crystal, case, functional, remark, electronic part (gas phase) of the Gibbs activation barrier at 25 °C [kJ/mol], implicit solvation contribution to the free energy barrier at 25 °C [kJ/mol], ZPE correction to the activation free energy at 25 °C [kJ/mol], ΔH_therm contribution to ΔG‡(25 °C) [kJ/mol], -TΔS term in the Gibbs free energy barrier at 25 °C [kJ/mol]
"breaking of the Ge-O bond in a cluster model of GeO2, Ge(OH)3-OGe(OH)3, on reaction with HF in the aqueous phase", "microsolvated with 1 extra H2O, 1 mol·L⁻¹ etchant, associative (via adduct)", ωB97M-V/SMD//B3LYP-D4, this method missed its lab check, -48.3, 29.0, 5.1, -3.6, 53.1
aqueous PAA/HF oxidation of the edge SiH(OH)-Si bond on an H-terminated Si10 cage representing Si(100), "3 extra explicit H2O, preassociated etchant at 1 mol/L, multistep oxidation", ωB97M-V/SMD//B3LYP-D4, this method missed its lab check, 35.8, -20.5, 0.7, 1.1, 55.4
"aqueous H2O2 + F⁻ oxidation of the Si–C bond of Si(OH)2F–CH3, a cluster model of low-κ OSG", "3 extra explicit H2O, preassociated etchant at 1 mol/L, multistep oxidation", ωB97M-V/SMD//B3LYP-D4, "this method missed its lab check; probably too high, as this functional overestimates saddles with a long O-O bond", 49.7, 39.5, 3.3, -0.8, 51.4
"aqueous Ti(OH)3-OTi(OH)3 + HF2⁻ reaction (Ti–O cleavage, TiO2 cluster model)", "6 additional explicit H₂O, etchant at 1 mol L⁻¹, path starting with binding of the new group at the metal center", ωB97M-V/SMD//B3LYP-D4, "this method missed its lab check; a lower path may exist; the metal has fewer neighbors than in many solids, so may react far more easily than its film; the metal may hold too few waters; ωB97M-V's barriers on metals are below measured ones; forms with a further bridge, which can be much lower, were left out", 129.4, -99.1, -0.1, -2.9, 5.9